Simulation summary

Q: What does LAK on r²SCAN geometries give for a Ga atom (bonded to 4 O; 3.46 Å from the defect) at an O vacancy holding two H (charge 0; as two H on metals; the missing O was bonded to 1 In and 3 Zn; nearest metals Zn at 1.9 Å, In at 2.0 Å, Zn at 2.1 Å, Zn at 2.9 Å and Zn at 3.1 Å) in amorphous InGaZnO4 of low density (4.75 g/cm³) (remark: such values missed their lab check; a learned potential made the glass; the sign means little, as η is near 1)?
A: The ⁷¹Ga quadrupole coupling C_Q (eQV_zz/h) is 32.4 MHz.